Task: estimate the LDA result for the (110) surface of Y3Cu2Al (P4/mmm) (film 7.3 angstroms in thickness).
Answer: electronic density of states near the Fermi level (within about 0.2 eV) 0.999 states/eV per atom

Task: estimate the PBEsol result for the (110) surface of Ni3In4 (C2/m) (7.8 Å film).
Answer: calculated bandgap energy 0.00 eV

Task: estimate the r2SCAN+D4+SOC result for Au5Cu4Ga2 (C2/m) (remark: doubtful: it includes the strain energy of another functional's geometry).
Answer: formation energy -0.08 eV atom⁻¹

Q: What does BEEF-vdW give for CoRh2S4 (Fd-3m)?
A: The electronic density of states near the Fermi level (within about 0.4 eV) is 0.640 states/eV per atom.

Q: What does LDA+U give for a substitutional tin impurity at the niobium site (SnNb) in lithium orthoniobate (I-43m) (1 out of 4)?
A: The net magnetic moment of the simulation cell (spin only) is 1 μB and the maximum site-projected spin moment is 0.188 μB.

Q: What does r2SCAN give for the (100) surface of MgAg8Sn2 (C2/m) (14.6 Å film)?
A: The surface energy per unit area is 0.69 J m-2.

Task: estimate the r2SCAN result for ZnIn6P5As2 (C2) (intermediate pair).
Answer: unit-cell parameter a 5.903 Å, unit-cell parameter b 41.31 Å, length of lattice vector c 5.871 Å and closest separation of the Zn atom pair 5.570 Å

Task: estimate the mTASK result for the (11-20) surface of PdAl4Si (R-3m) (6.3 Å film).
Answer: electron work function 4.27 eV

Q: What does PET-OMAD-S (machine-learned potential) give for the (110) surface of Sc2ZnGa (Fm-3m) (film 7.0 angstroms in thickness)?
A: The surface energy per unit area is 1.36 J m-2.

Q: What does LDA give for the (110) surface of CoPdNi2 (P4/mmm) (film 9.1 angstroms in thickness)?
A: The electronic density of states near the Fermi level (within about 0.2 eV) is 1.345 states/eV per atom, the spin polarization around the Fermi energy is -68.69 % and the maximum site-projected spin moment is 1.884 μB.

Task: estimate the HSE06 result for the (11-20) surface of Na2CdSTe (P3m1) (film 9.1 angstroms in thickness).
Answer: calculated direct band gap 2.611 eV

Q: What does LDA give for the (11-20) surface of Zr2Ti2C3N (R-3m) (film 7.9 angstroms in thickness)?
A: The calculated bandgap energy is 0.00 eV.

Task: estimate the PBEsol+DMFT result for CoNi3CuAl5 (P4mm).
Answer: maximum PM-phase persistent d-shell moment 0.258 μB and max. instantaneous d moment 1.323 μB

Task: estimate the r2SCAN+SOC result for the (10-10) surface of Y4AuCu2Zn (R-3m) (film 7.1 angstroms in thickness).
Answer: electronic density of states near the Fermi level (within about 0.2 eV) 0.831 states/eV per atom

Task: estimate the HSE06 result for the (100) surface of Ti2Pt (I4/mmm) (9.4 Å film).
Answer: electron work function 3.67 eV

Q: What does MACE-MPA-0 (machine-learned potential) give for the (101) surface of Ti4TaRu5 (P4/mmm) (film 12.0 angstroms in thickness)?
A: The surface energy per unit area is 2.71 J m-2.

Q: What does r2SCAN give for a substitutional lead impurity at the tin site (PbSn) in Ag2SnSe3 (Cm) (1 out of 6)?
A: The unit-cell parameter a is 7.446 Å, the unit-cell parameter b is 12.84 Å, the length of lattice vector c is 7.058 Å, the mean dopant-site bond length (CN = 4) is 2.698 Å and the relative change in volume per atom is 0.621 %.

Task: estimate the LDA result for a neutral manganese vacancy (VMn) in Mn2AgSnSe4 (I-42m) (32 atoms per supercell).
Answer: electronic density of states near the Fermi level (within about 0.4 eV) 0.303 states/eV per atom, spin polarization around the Fermi energy -9.35 %, net magnetic moment of the simulation cell (spin only) 3.801 μB and maximum site-projected spin moment 4.432 μB

Task: estimate the r2SCAN result for a neutral Rh vacancy in Hf2Rh (Fd-3m) (24-atom cell, Rh-rich).
Answer: formation energy E_f 3.35 eV

Task: estimate the PBEsol result for the (010) surface of Ca2MnBiO6 (C2/m) (film 11.1 angstroms in thickness) (remark: not the ground state).
Answer: net magnetization 0.20 μB per atom

Q: What does r2SCAN give for ScAgF4 (P2_1/c)?
A: The direction-averaged hole mass m_h (harmonic mean) is 3.068 mₑ.

Q: What does HSE06 give for the (101) surface of Cs2SeF4Cl2 (I4/m) (film 17.4 angstroms in thickness)?
A: The calculated direct band gap is 4.005 eV.

Task: estimate the r2SCAN result for the (101) surface of Ti2Ta2NbRu5 (P4/mmm) (film 12.0 angstroms in thickness).
Answer: electronic density of states near the Fermi level (within about 0.2 eV) 0.680 states/eV per atom

Q: What does r2SCAN give for a substitutional antimony impurity at the tin site (SbSn) (11-fold site) in LaRhSn5 (P4/mmm) (1 out of 20) (remark: doubtful: the cells may differ in a second way, such as a distortion that only some of them made, so their differences needn't come from the stated change)?
A: The substitution energy E_sub is -0.03 eV.